Calculated properties

When CaMg2SbAs [P3m1] is calculated with r2SCAN and r2SCAN+rVV10, the clamped-ion dielectric permittivity ε(∞) is 8.40, the phonon contribution to the static permittivity is 6.08, the refr. index is 2.90, the linear birefringence is 0.065, the normal-incidence reflectivity from ε∞ is 0.237 and the optical polarizability is 21.7 Å³ per formula unit.
We ran r2SCAN + spin-orbit coupling on mobile electrons in B6 Ge2 O16 Sr3 [P-1, No. 2] and found that its Seebeck coefficient at 600 K and a carrier concentration of 1e+18 cm⁻³ is -523 uV/K, its Seebeck coefficient at 600 K and a carrier concentration of 1e+19 cm⁻³ is -327 uV/K, its Seebeck coefficient at 600 K and a carrier concentration of 1e+20 cm⁻³ is -147 uV/K and its Seebeck coefficient at 600 K and a carrier concentration of 1e+21 cm⁻³ is -35 uV/K.